Calculated properties

Cu2Si (R-3m, No. 166); MACE-MPA-0 (machine-learned potential) (remark: without LO-TO splitting); top zone-centre optical mode: 308 1/cm
BaPt3Ag2 (P6/mmm, No. 191), on the lattice of BaPt3Cu2; HSE06 (remark: without LO-TO splitting); top zone-centre optical mode: 291 1/cm